clean Si-Co-Si trilayer-terminated CoSi2(111), surface Si atom (bonded to 3 Co and 2 Si, and to In of the adsorbate; level with the adsorbate-free surface's top heavy atom; one of 2 alike) beside reacted InCl3 (split into Cl2In (on Co and Si) and Cl (on Co and Si)), θ = 0.91 nm⁻²
functional: r²SCAN+rVV10
remark: other products may be lower
shortest Si–Co bond length: 2.22 angstrom
longest Si-Co bond distance: 2.35 angstrom
length of the shortest silicon–silicon bond: 2.57 angstrom
largest bond length d(Si–Si): 2.61 angstrom
Si(surface)-In(adsorbate) bond distance: 2.79 angstrom